{"compound": "delafossite CuInO2", "method": "DFT-PBEsol", "remark": "the highest of several in any direction", "LO phonon frequency at Γ [cm⁻¹]": 698}
{"compound": "eskolaite (Cr2O3)", "method": "r2SCAN+rVV10", "remark": "the highest of several in any direction; with HSE06's ε∞", "LO phonon frequency at Γ [cm⁻¹]": 755}
{"compound": "rock-salt AgF", "space_group": "Fm-3m", "method": "MS2", "remark": "the same as its TO mode, since it is a metal in this method", "LO phonon frequency at Γ [cm⁻¹]": 187, "expt.": "zone-centre LO phonon 9.6 THz, or 320 cm⁻¹ (NaCl structure)"}
{"compound": "stibnite Sb2S3", "space_group": "Pnma", "method": "revPBE+D3", "remark": "the highest of several in any direction", "LO phonon frequency at Γ [cm⁻¹]": 327}
{"compound": "lanthanum vanadium oxide (LaVO4)", "space_group": "P21/c", "method": "PBE+D3", "remark": "the highest of several in any direction", "LO phonon frequency at Γ [cm⁻¹]": 917}